HSE06 (partly with r2SCAN force constants) + T-matrix and Boltzmann transport gives substitutional vanadium on the C site in 3C-silicon carbide (charge state +3, off-site V (interstitial–vacancy-like), free-carrier scattering neglected, defect concentration 1×10²⁰ cm⁻³) (remark: the same calculation in r2SCAN missed its lab check on dopants that give free carriers) an average mass-only phonon-defect scattering rate at 2 THz of 0.14 ns⁻¹, an average mass-only phonon-defect scattering rate at 3 THz of 0.83 ns⁻¹, an average mass-only phonon-defect scattering rate at 4 THz of 3.4 ns⁻¹, an average mass-only phonon-defect scattering rate at 6 THz of 40 ns⁻¹, an average mass-only phonon-defect scattering rate at 8 THz of 110 ns⁻¹ and an average mass-only phonon-defect scattering rate at 12 THz of 40 ns⁻¹.